First-principles data

BaCu2S2(100) (Pnma) on top of BaSnO3(100) (Pm-3m) / r²SCAN+rVV10 / work of separation: 1.54 J/m² / shortest distance across: 2.50 Å / interface dipole: -0.0877 eV
Si1−xGex (x = 0.75)/Si1−xGex (x = 0.84375) heterostructure on Si(001) / HSE06 with spin–orbit coupling / electron barrier from the first layer into the second: 0.0402 eV / hole barrier from the first layer into the second: -0.0962 eV / calculated first layer's gap: 0.608 eV / calculated second layer's gap: 0.552 eV
Ru3Zr gate on amorphous Al2O3 / DFT-r2SCAN (remark: a learned potential made the glass) / work function of the parted electrode: 3.74 eV / unrelaxed work of separation: 2.50 J/m²
PbTiO3(100) (Pm-3m) on top of BaTiO3(100) (P4mm) / r²SCAN+rVV10 / work of separation: 2.62 J/m² / shortest distance across: 1.99 Å / interface dipole: 3.10 eV